Formula & Space group & System & Functional & Result \\
\hline
copper tin telluride (Cu2SnTe3) & Imm2, No. 44 & (0 1 0)-oriented surface, top layer Te, then Cu & r²SCAN+rVV10 & tensile surface stress τ averaged over in-plane directions 0.1 N/m \\
cobalt germanide (Co3Ge4) & C2/m, No. 12 & (2 0 -1)-oriented surface, top layer Ge, then Ge and Co & r2SCAN & perpendicular relaxation of the outermost germanium atoms away from the slab's central plane -0.32 angstrom \\
B2 strontium monosulfide & - & (1 1 1)-oriented surface, top layer half a plane of Sr, then S, from the bulk band edges & HSE06 & electron affinity (EA) 1.34 eV \\
lanthanum copper selenide (LaCuSe2) & P2_1/c, No. 14 & antisite La on the Cu sublattice (La(Cu)) & r²SCAN with HSE06 band edges & (+2/+1) double donor level above the valence band 1.33 eV; (+2/+1) double donor level below the conduction band 0.39 eV; (+1/0) donor level above the valence band 1.61 eV; (+1/0) donor level below the conduction band 0.11 eV \\